DFT results

aragonite-type LaBO₃ (101) covered by tetragonal Ca₂ZnN₂ (001) | r2SCAN+rVV10 | work of separation (WoS) 1.10 J m-2 | minimum atom–atom distance between film and substrate 2.36 Å | interfacial dipole shift -0.58 eV